Computed values

formula	space group	case	method	remark	result
CdS	R3m	neutral Cd vacancy (site 2 of 3), 24-atom cell	DFT (PBEsol)	doubtful: the moment doesn't fit the electron count, so bands are partly filled on this k-mesh	net spin moment of the cell 0.684 μB; largest spin moment on one atom 0.112 μB
TaWMo4Al2	R-3m	neutral Al vacancy, 32-atom cell	r2SCAN meta-GGA	-	density of states within about 0.4 eV of the Fermi level 0.595 states/eV per atom
TiHf$_2$N$_2$O$_3$	Amm2, #38	V$_{\mathrm{Hf}}^{0}$ center (site 2 of 3), periodic cell with 48 atoms	HLE16	-	net spin moment of the cell 3.999 μB; largest spin moment on one atom 1.136 μB
L12 Co$_3$Ti	Pm$\bar{3}$m, #221	Rh$_{\mathrm{Co}}$ center, substituted fraction x = 1/24	DFT (PBEsol)	-	lattice constant a 3.542 Å; mean distance from the doped site to its 12 nearest neighbours 2.545 Å; change in volume per atom 1.176 %
ordered Hg$_{0.4}$Zn$_{0.6}$Se$_{0.8}$Te$_{0.2}$(010)	R3m, #160	4.2 Å slab	HSE06 hybrid DFT	-	electron affinity 3.58 eV
GaAgMgCa(110)	F$\bar{4}$3m, #216	9.8 Å slab	DFT (PBEsol)	doubtful	density of states within about 0.2 eV of the Fermi level 0.398 states/eV per atom
Ba$_4$SbBr$_5$(110)	C2/m, #12	9.5 Å slab	HSE06 hybrid DFT	-	calculated smallest direct gap 2.304 eV
In$_2$Au	Fm$\bar{3}$m, #225	-	PBEsol+D3(BJ)	-	density of states within about 0.4 eV of the Fermi level 0.324 states/eV per atom
Ba3Ge2Si2	Immm	-	HSE06 hybrid DFT	-	density of states within about 0.4 eV of the Fermi level 0.441 states/eV per atom
Ni$_3$Fe$_2$Mn$_5$(110)	P4/mmm, #123	6.0 Å slab	DFT (PBEsol)	doubtful	mean distance to the nearest neighbour 2.382 Å; distance between the film's outermost nuclei 4.277 Å; shortest distance between two atoms 2.270 Å
Cr$_3$RbCs$_2$Se$_6$	Cm, #8	-	DFT (PBEsol)	-	net moment 0.75 μB per atom
Rb$_3$OI	P6$_3$/mmc, #194	-	MACE-MPA-0 (machine-learned potential)	-	volume 38.5 Å³ per atom
CaY2ZrO6	R3	Ba substituting for Y (site 2 of 2), 1 in 8	r2SCAN+D3(BJ)	-	calculated widest gap near the Fermi level 5.042 eV; calculated gap between filled and empty levels 0.000 eV
TiNbMo2	Fm-3m	-	PET-MAD-S 1.6 (machine-learned potential)	-	bulk modulus 149 GPa
Sc2Cu2Zn3	C2/m	-	DFT-LDA	-	density of states within about 0.2 eV of the Fermi level 0.623 states/eV per atom
Cd$_3$SSe$_2$	Cc, #9	-	MACE-MPA-0 (machine-learned potential)	-	volume 28.9 Å³ per atom
pyrochlore europium stannate	-	V$_{\mathrm{O}}^{0}$ center (next to 4 Eu), periodic cell with 44 atoms	HSE06 hybrid DFT	-	net spin moment of the cell 50 μB; largest spin moment on one atom 6.207 μB
hexagonal GST147	-	C$_{\mathrm{Ge}}$ center, substituted fraction x = 1/4	vdW-DF	doubtful: it includes the strain energy of another functional's geometry	substitution energy 4.16 eV
Pd$_2$PtCo$_3$	-	(100)-oriented slab, around 11 Å in thickness, indices relative to the ordered structure's axes, outermost Pd exchanged for Ir	r2SCAN meta-GGA	-	work function 5.05 eV
Cd6S5Se	P2/m	-	r2SCAN meta-GGA	-	lattice constant a 6.730 Å; lattice constant b 3.885 Å; lattice constant c 9.515 Å
WTiN$_2$	P3m1, #156	V$_{\mathrm{W}}^{0}$ center (site 2 of 2), periodic cell with 32 atoms	r2SCAN meta-GGA	-	mean outward shift of the defect site's first shell of neighbours 0.093 Å; largest shift of a host atom 0.283 Å
ordered In$_{0.5}$Al$_{0.25}$Ga$_{0.25}$S$_{0.75}$Se$_{0.25}$	-	two-dimensional crystal	TPSS	doubtful: it includes the strain energy of another functional's geometry	energy of formation -0.64 eV per atom
ordered W$_{0.25}$Mo$_{0.75}$S$_{0.75}$Se$_{1.25}$	P1, #1	Se$_{\mathrm{S}}^{0}$ center (site 3 of 3), periodic cell with 24 atoms	r2SCAN0	-	calculated widest gap near the Fermi level 2.283 eV; calculated gap between filled and empty levels 2.283 eV
A15 IrTi$_3$	-	Al$_{\mathrm{Ti}}$ center, substituted fraction x = 1/24	DFT-LDA	doubtful: it includes the strain energy of another functional's geometry	substitution energy -0.43 eV